{"compound": "2×1-reconstructed (100) face of silicon with one hydrogen atom chemisorbed on every dimer atom", "system": "band of the Si-H stretch of SiH bonded to three Si (the 3rd highest in wavenumber of 3 such; one mode per cell) at the reacting site after the step Si-H* + Ir(acac)3 → Si-Ir(acac)2* + Hacac, computational cell 1.2 nm² in area", "method": "r2SCAN+rVV10", "remark": "the product may have lower forms", "avg. bond length (stretching bonds) [Å]": 1.497, "Cartesian harmonic force constant k coupling the two atoms along their bond [eV/Å²]": 15.6}
{"compound": "amorphous InGaZnO4 surface model (OH coverage = 6.9 nm⁻²)", "system": "band of the symmetric Si-Cl stretch of Cl bonded to Si (mixed with the Si-Si stretch of Si bonded to three Cl and Si; the highest in wavenumber of 3 such; one mode per cell) at the reacting site before the step O-H* + O-Si(SiCl3)Cl2* → (O)2Si(SiCl3)Cl* + HCl (earlier: Si2Cl6 binds at O-H and loses Cl as HCl; SiCl3 = trichlorosilyl), computational cell 1.2 nm² in area", "method": "PBEsol", "remark": "one small patch, and a learned potential made the glass", "avg. bond length (stretching bonds) [Å]": 2.057}
{"compound": "α-cristobalite SiO2(101) with 4.9 single silanols per nm²", "system": "band of the Si-O stretch of O bonded to B and Si (mixed with the B-O stretch of O bonded to B and Si; the lower in wavenumber of 2 such; one mode per cell) at the reacting site after the step B-O-H* + Hf(NMe2)4 → B-O-Hf(NMe2)3* + HNMe2 (earlier: BCl3 binds at O-H and loses Cl as HCl, then H2O replaces the grafted group's Cl with OH, releasing HCl (twice)), 1.6 nm² cell", "method": "rev-vdW-DF2", "remark": "the product may have lower forms", "avg. bond length (stretching bonds) [Å]": 1.628}
{"compound": "hydroxylated alpha-Al2O3 (0001) carrying 15.3 × 10¹⁴ bridging OH/cm²", "system": "band of the C-H stretch of CH2 bonded to two C (the higher in wavenumber of 2 such; one mode per cell) at the reacting site after the step Ru(chd)(CO)3 → Ru(chd)(CO)2* + CO (chd = 1,3-cyclohexadiene), computational cell 1.4 nm² in area", "method": "PBEsol", "remark": "the product may have lower forms", "avg. bond length (stretching bonds) [Å]": 1.104}
{"compound": "Ru(0001), with a quarter layer of O in hcp hollows (2×2)", "system": "band of the symmetric Ti-O stretch of O bonded to three Ru and Ti (mixed with the Ru-O stretch of O bonded to three Ru and Ti; one mode per cell) at the reacting site after the step TiCl4 → TiCl3* + Cl*, computational cell 1.0 nm² in area", "method": "rev-vdW-DF2", "remark": "the product may have lower forms", "avg. bond length (stretching bonds) [Å]": 1.856}
{"compound": "Si0.5Ge0.5(100), with OH on each dimer's Si and H on its Ge, on alternate sides of the row", "system": "band of the antisymmetric Hf-Cl stretch of Cl bonded to Hf (mixed with the motion of the slab's own bonds; 2 modes per cell) at the reacting site after the step O-H* + HfCl4 → O-HfCl3* + HCl, computational cell 1.2 nm² in area", "method": "r2SCAN+rVV10", "remark": "one random arrangement of the alloy; the product may have lower forms", "avg. bond length (stretching bonds) [Å]": 2.318, "Cartesian harmonic force constant k coupling the two atoms along their bond [eV/Å²]": 15.5}
{"compound": "amorphous HfO2 surface model (OH coverage = 6.7 nm⁻²)", "system": "band of the symmetric Hf-O stretch of OH bonded to two Hf (mixed with the Hf-O stretch of OH bonded to Hf; one mode per cell), computational cell 1.2 nm² in area", "method": "rev-vdW-DF2", "remark": "one small patch, and a learned potential made the glass", "avg. bond length (stretching bonds) [Å]": 2.125}
{"compound": "TiN(111) capped by a complete O layer occupying the sites the next N layer would take, one O in three bearing H", "system": "band of the antisymmetric Ti-O stretch of OH bonded to three Ti (mixed with the antisymmetric Ti-O stretch of O bonded to Mo and three Ti; 5 modes per cell) at the reacting site after the step O-H* + MoO2Cl2 → O-MoO2Cl* + HCl, computational cell 0.9 nm² in area", "method": "rev-vdW-DF2", "remark": "an idealized termination; the product may have lower forms", "avg. bond length (stretching bonds) [Å]": 2.116}
{"compound": "2×1-reconstructed (100) face of germanium with one hydrogen atom chemisorbed on every dimer atom", "system": "band of the symmetric N-C stretch of CH3 bonded to N (3 modes per cell) at the reacting site after the step Ge-H* + Hf(NMe2)4 → Ge-Hf(NMe2)3* + HNMe2, computational cell 1.3 nm² in area", "method": "rev-vdW-DF2", "remark": "the product may have lower forms", "avg. bond length (stretching bonds) [Å]": 1.455}
{"compound": "clean Mo(110) surface", "system": "band of the antisymmetric Mo-O stretch of O bonded to three Mo (the lower in wavenumber of 2 such; one mode per cell) at the reacting site after the step OH* → O* + H* (earlier: OH is adsorbed alone), computational cell 1.1 nm² in area", "method": "r2SCAN+rVV10", "remark": "the product may have lower forms", "avg. bond length (stretching bonds) [Å]": 2.058, "Cartesian harmonic force constant k coupling the two atoms along their bond [eV/Å²]": 8.0}
{"compound": "bare W(110)", "system": "band of the Mo-O stretch of O bonded to Mo and two W (mixed with the symmetric W-O stretch of O bonded to Mo and two W; one mode per cell) at the reacting site after the step MoO2Cl2 → MoO2Cl* + Cl*, 1.1 nm² cell", "method": "PBEsol", "remark": "the product may have lower forms", "avg. bond length (stretching bonds) [Å]": 1.950}
{"compound": "NH2/NH-terminated β-Si3N4(0001) (6.0 NH2 nm⁻², 6.0 NH nm⁻²)", "system": "band of the N-H stretch of hydrogen-bonded NH2 bonded to Si (the higher in wavenumber of 2 such; one mode per cell) at the reacting site after the step N-Hf(NH2)(NMe2)2* + NH3 → N-Hf(NH2)2(NMe2)* + HNMe2 (earlier: Hf(NMe2)4 binds at N-H and loses NMe2 as HNMe2, then NH3 replaces the grafted group's NMe2 with NH2, releasing HNMe2), computational cell 1.5 nm² in area", "method": "PBEsol", "remark": "another conformer than in r2SCAN+rVV10; the product may have lower forms", "avg. bond length (stretching bonds) [Å]": 1.024}
{"compound": "clean Rh(111) surface", "system": "band of the symmetric Rh-C stretch of CH bonded to two C and Rh (mixed with the skeletal bend at CH bonded to two C and Rh; 2 modes per cell) at the reacting site before the step C5H5* + H* → CpH (earlier: CpH dissociates at a bond to H), computational cell 1.0 nm² in area", "method": "PBEsol", "avg. bond length (stretching bonds) [Å]": 2.165}
{"compound": "hydroxylated monoclinic ZrO2(-111), with 4.5 bridging OH per nm²", "system": "band of the Hf-Cl stretch of Cl bonded to Hf (mixed with the antisymmetric Zr-O stretch of O bonded to Hf and two Zr; one mode per cell) at the reacting site after the step O-H* + HfCl4 → O-HfCl3* + HCl, 1.3 nm² cell", "method": "r2SCAN+rVV10", "remark": "the product may have lower forms", "avg. bond length (stretching bonds) [Å]": 2.378, "Cartesian harmonic force constant k coupling the two atoms along their bond [eV/Å²]": 10.7}
{"compound": "zinc-blende ZnS(110) with 1 ML of H2S (one per surface Zn), one-third dissociated into SH and H", "system": "band of the S-H stretch of hydrogen-bonded SH2 bonded to Zn (the lower in wavenumber of 2 such; one mode per cell), computational cell 1.2 nm² in area", "method": "rev-vdW-DF2", "avg. bond length (stretching bonds) [Å]": 1.404}
{"compound": "Ir(111), with a quarter layer of O in fcc hollows (2×2)", "system": "band of the C-H stretch of CH bonded to two C and Ru (the higher in wavenumber of 2 such; 8 modes per cell) at the reacting site after the step RuCp2 → C10H9Ru* + H* (RuCp2 dissociates at a C-H bond of a ring), 1.0 nm² cell", "method": "rev-vdW-DF2", "remark": "the product may have lower forms", "avg. bond length (stretching bonds) [Å]": 1.089}